DFT results

Compound; Method; Bulk modulus [GPa]
trirutile Ta2ZnO6; MACE-MPA-0 (machine-learned potential); 182